Calculated properties

A substitutional Ta impurity at the Zr site in Fe₃VZr₂ (R3̄m, #166) (substituted fraction x = 1/8) was studied in r2SCAN+rVV10 (remark: doubtful), where its density of states within about 0.4 eV of the Fermi level equals 0.795 states/eV per atom, its spin polarisation near the Fermi level equals 20.24 %, its net spin moment of the cell equals 16.39 μB and its largest spin moment on one atom equals 2.451 μB.

Within r2SCAN meta-GGA, a substitutional P impurity at the N site (3-fold site) in N₃W₂ (P6₃/mmc, #194) (substituted fraction x = 1/24) is found to have a density of states within about 0.4 eV of the Fermi level of 0.317 states/eV per atom.

ordered YHf₀.₅Ti₁.₅Rh₃ (I4mm, #107) was studied in r2SCAN meta-GGA, where its density of states within about 0.4 eV of the Fermi level equals 0.711 states/eV per atom and its energy of mixing from YHf2Rh3 and YTi2Rh3 in the P4/mmm structure equals 9.128 meV/atom.

Neutral antisite Ti on the Sr sublattice in O₆RuSr₂Ti (Fm3̄m, #225) (40-atom supercell) was studied in HSE06 hybrid DFT, where its density of states within about 0.4 eV of the Fermi level equals 0.042 states/eV per atom, its spin polarisation near the Fermi level equals -96.05 %, its net spin moment of the cell equals 6 μB and its largest spin moment on one atom equals 1.297 μB.

Within rSCAN, SnTa₂Te₆ (C2/m, #12) is found to have a density of states within about 0.4 eV of the Fermi level of 0.453 states/eV per atom.

A substitutional Au impurity at the Co site in CoGaGe (P4/nmm, #129) (substituted fraction x = 1/8) was studied in BEEF-vdW, where its density of states within about 0.4 eV of the Fermi level equals 0.440 states/eV per atom, its spin polarisation near the Fermi level equals -7.28 %, its net spin moment of the cell equals 4.446 μB and its largest spin moment on one atom equals 0.679 μB.

Within r2SCAN meta-GGA, B2 AlNi (Pm3̄m, #221) is found to have a density of states within about 0.4 eV of the Fermi level of 0.427 states/eV per atom.

Within HISS, A15 AlV₃ is found to have a density of states within about 0.4 eV of the Fermi level of 0.566 states/eV per atom, a spin polarisation near the Fermi level of -32.56 % and a largest spin moment on one atom of 0.635 μB.

Within HSE06 hybrid DFT, a neutral vacancy on the Nb sublattice in CuNbSe₂ (P6₃mc, #186) (32-atom supercell) is found to have a density of states within about 0.4 eV of the Fermi level of 0.179 states/eV per atom.

Within r2SCAN+rVV10, a substitutional Cd impurity at the Ga site (next to 2 Ga and 1 Zn) in Ga₄Y₃Zn₂ (C2/m, #12) (substituted fraction x = 1/12) is found to have a density of states within about 0.4 eV of the Fermi level of 0.456 states/eV per atom.

B₄OsPu (Cmmm, #65) was studied in AM05 (remark: not the ground state), where its density of states within about 0.4 eV of the Fermi level equals 0.879 states/eV per atom, its spin polarisation near the Fermi level equals 71.37 % and its largest spin moment on one atom equals 4.468 μB.

Within HSE06 hybrid DFT, a neutral native Y interstitial in AgAu₃Ga₄Y₂ (P4̄m2, #115) (30-atom supercell) is found to have a density of states within about 0.4 eV of the Fermi level of 0.305 states/eV per atom.

ordered NbAs₀.₂₅P₀.₇₅ (Cm, #8) was studied in vdW-DF3-opt1, where its density of states within about 0.4 eV of the Fermi level equals 0.297 states/eV per atom.

A substitutional N impurity at the O site (site 1 of 4) in HfO₈RuW₂ (Cmm2, #35) (substituted fraction x = 1/16) was studied in DFT (PBEsol), where its density of states within about 0.4 eV of the Fermi level equals 0.284 states/eV per atom.

Within HSE06 hybrid DFT, a substitutional Ta impurity at the In site in fluorite-type In₂Pt (substituted fraction x = 1/16) is found to have a density of states within about 0.4 eV of the Fermi level of 0.416 states/eV per atom.

A neutral native Sn interstitial in MoSnTe₄ (P6̄m2, #187) (24-atom supercell) was studied in r2SCAN+rVV10, where its density of states within about 0.4 eV of the Fermi level equals 0.337 states/eV per atom.